First-principles data

We ran DFT (r2SCAN) on an In atom (with a share of the trapped electrons; neighbours O at 2.15, 2.21 and 2.26 Å; nearest metal Zn at 3.05 Å; 1.56 Å from the defect) at an O vacancy (charge 0; the missing O was bonded to 2 In and 1 Zn; nearest metals In at 1.6 Å, In at 1.9 Å, Zn at 3.4 Å, Zn at 3.4 Å and Zn at 3.5 Å) in low-density non-crystalline InGaZnO4 (mass density 5.53 g/cm³) (remark: such values missed their lab check, which had only other elements; a learned potential made the glass) and found that its C_Q (e²qQ/h) of ¹¹⁵In is -328 MHz and its ηQ is 0.30.